DFT results

Task: estimate the DFT-LDA result for a sheet of Y2CI2 (R-3m) (2 layers).
Answer: average electron effective mass 0.28 m0

Task: estimate the HSE12s result for Na3LaCl6 (R-3, no. 148) (remark: doubtful).
Answer: average electron effective mass 2.91 m0

Q: What does OFR2 give for SrSn2Te3 (P-3m1, no. 164)?
A: The average electron effective mass is 0.19 m0.

Task: estimate the r²SCAN+rVV10 result for AgCuF6 (R-3, no. 148) (remark: doubtful).
Answer: average electron effective mass 2.13 m0

Task: estimate the hybrid DFT (HSE06) result for Pb6SeS5 (P-62m, no. 189).
Answer: average electron effective mass 0.08 m0

Q: What does DFT (PBEsol) give for Pb3Hg3SeTe2S3 (Cm, no. 8)?
A: The average electron effective mass is 0.18 m0.

Q: What does DFT (PBEsol) give for BeSeO (P213)?
A: The average electron effective mass is 0.57 m0.

Task: estimate the r²SCAN-L result for a 2D slab of Sn2PtS4Se2 (Cm, no. 8) (N = 2 layers).
Answer: average electron effective mass 1.05 m0